Li1 Mn1 N1 (F-43m); GGA-PBE; V/N: 9.7 Å^3/atom
Li1 Ni1 O6 Sr2 (R-3m); r2SCAN+U; V/N: 11.4 Å^3/atom
F4 O2 Re1 Tl2 (C2/m); r2SCAN+rVV10; V/N: 15.9 Å^3/atom
RbPdAuCl4 (P21/c); r2SCAN+rVV10; V/N: 26.9 Å^3/atom
As1 Te1 Zr1 (P4/nmm); r2SCAN+rVV10; V/N: 22.3 Å^3/atom
Pt4 Rb1 Si1 (Cmcm), treated as non-magnetic; r2SCAN meta-GGA; V/N: 19.6 Å^3/atom
B7 H3 O9 (R3); GGA-PBE; V/N: 27.4 Å^3/atom
Cs2NaLaI6 (Fm-3m); HSEsol; V/N: 47.4 Å^3/atom